Formula & Symmetry & Case & Theory & Remark & Result \\
\hline
shorted parallel-plate capacitor made of (0001)-oriented WZ Al$_{0.86}$Sc$_{0.14}$N and (111)-oriented, tantalum-terminated TaN electrodes & - & t = 8 cation layers, cation-ordered alloy (minority species in zigzag chains), TaN (B1) strained to lattice-match the film, abrupt monodomain model, P directed toward this interface & r2SCAN+rVV10 & not checked against measurements; an electrode reconstructed & interplanar distance from the film's interfacial cation layer to the nearest electrode plane 2.67 Å; buckling of the interfacial electrode plane 0.43 Å; net charge of the nearer electrode half by Bader partitioning, normalised to interface area -2.73 e/nm²; avg. Bader charge, outermost film N -2.33 e; maximum N–cation rumpling at the film's termination (positive for N outward) -0.11 Å \\
ruthenium interstitial in amorphous Y$_{2}$O$_{3}$ & - & q = +2, cell-to-cell mean & r²SCAN & a learned potential made the glass & Q$_{Bader}$(Ru) at the saddle point of the migration path 0.90 e; total spin magnetic moment at the top of the migration barrier 2 μ_B; nearest-neighbour distance of Ru at the migration saddle point 1.94 Å; deformation energy of the glass at the diffusion transition state 2.66 eV \\
OH-terminated α-cristobalite SiO$_{2}$(101) with 4.9 single Si-OH groups per nm² & - & band of the N-N stretch of NH2 bonded to N (one mode per cell) at the reacting site after the step O-MoCl4* + N2H4 → O-MoCl3(NHNH2)* + HCl (earlier: MoCl5 binds at O-H and loses Cl as HCl), slab model with a cell area of 1.6 nm² & GGA-PBEsol & not checked against measurements; the product may have lower forms & integrated IR absorption intensity per cell, polarised along the surface normal 13 km/mol \\
h-BN & P6$_{3}$/mmc, No. 194 & Al atom occupying a B lattice site (Al$_{\mathrm{B}}$), total spin moment of 1 μB in the -1 charge state and 0 μB in the -2 charge state & HISS & one charge is never the lowest (negative U); such values missed their lab check & PL band width W(0 K) for hole capture by the -2 state 0.64 eV \\
amorphous indium zinc oxide with an atomic In:Zn ratio of 1:5 & - & O atom (bonded to 2 In and 2 Zn at 1.96 to 2.24 Å), quenched structure 3, no defects & LAK on r2SCAN geometries & such values missed their lab check; a learned potential made the glass & ¹⁷O QCC (C_Q) 2.30 MHz \\
Re_5 on single-layer WS$_{2}$ & - & unreacted adsorbed state & rev-vdW-DF2 & the same calculation in r2SCAN+rVV10 missed its lab check & relative energy of the upright or heaped isomer with respect to the flat-lying isomer -2.08 eV \\
isolated slab with 6 metal-atom layers built from bulk P21/c Hf$_{0.5}$Zr$_{0.5}$O$_{2}$ in the (001) orientation & - & 2×1 lateral cell, Hf and Zr alternating plane by plane, bare surfaces, 2 Dy on Hf sites and 1 O vacancy per 53 Å² cell, dopants at the outermost cation layer, face with the lower vacuum level before doping & r2SCAN+rVV10 & not checked against measurements; the k-mesh can miss a band edge; 4f levels left out & ionisation potential at the surface with the higher vacuum level before doping 7.82 eV; IE on the side of the slab with the lower vacuum level before doping 6.70 eV; electron affinity at the face with the higher pre-doping vacuum level 3.76 eV; EA, face with the lower undoped vacuum level 2.63 eV; theoretical band gap E$_{g}$ (counting any surface states) 4.07 eV \\
monoclinic HfO$_{2}$ & - & Lu atom occupying a Hf lattice site complexed with a Nb atom occupying a Hf lattice site (Lu$_{\mathrm{Hf}}$–Nb$_{\mathrm{Hf}}$), charge +1, spin 1/2, about C1 symmetry, nucleus: O with 3 Hf at 2.03 to 2.16 Å, 2.74 Å from the atom with the most spin & PBEsol on HSE06 geometries & - & Fermi contact hyperfine coupling a$_{iso}$ of ¹⁷O -5.97 MHz; A$_{dip}$(¹⁷O) (A∥ = A$_{iso}$ + 2A_dip) -13.3 MHz; ¹⁷O quadrupole coupling constant -1.28 MHz; net unpaired spin inside the atomic Voronoi polyhedron 0.086 electrons \\
amorphous gallium zinc oxide with an atomic Ga:Zn ratio of 1:5 & - & Zn atom (bonded to 4 O; 2.64 Å from the defect) at an O vacancy (charge +2; the missing O was bonded to 4 Zn; nearest metals Zn at 2.0 Å, Zn at 2.2 Å, Zn at 2.6 Å, Zn at 2.9 Å and Zn at 3.3 Å) & HSE06 on r2SCAN geometries & such values missed their lab check; a learned potential made the glass; the sign means little, as η is near 1 & QCC C_Q for Zn-67 11.4 MHz \\
trigonal Nb$_{2}$N & P$\bar{3}$1m, No. 162 & Ge in solid solution, rich limits from the elemental reference phases or the onset of spontaneous vacancy formation, neglecting secondary compound phases & optB86b-vdW on r2SCAN geometries & the same calculation in r2SCAN missed its lab check & equilibrium E$_{a}$ for Nb-vacancy-assisted diffusion from the ground-state site, Nb-rich 5.97 eV; activation energy for Nb-vacancy-mediated diffusion at equilibrium under N-rich conditions, referenced to the most stable site 3.95 eV \\
zircon-type ZrSiO$_{4}$ & - & N atom occupying an O lattice site complexed with an O monovacancy (N$_{\mathrm{O}}$–V$_{\mathrm{O}}$), ground-state configuration in each charge state & DD-r2SCAN & the spin is unsure; the pair may not be bound; its two charges lie on unlike sites or axes; not checked against measurements & (-/3-) transition level above the valence band 7.12 eV; pressure coefficient of the energy separation from the VBM up to the (-1/-3) level 21 meV/GPa; rate of change with pressure of E$_{C}$ − E$_{T}$ for the (-1/-3) level 6 meV/GPa \\
GaP & - & N atom occupying a P lattice site complexed with a Si atom occupying a Ga lattice site (N$_{\mathrm{P}}$–Si$_{\mathrm{Ga}}$), 0 charge state, S = 1/2, symmetry close to Cs & HSE & probably depends on the cell's size & spin population summed over all Ga atoms 0.46 electrons; spin population summed over all N atoms 0.08 electrons; spin population summed over all P atoms 0.35 electrons; spin population summed over all Si atoms 0.11 electrons \\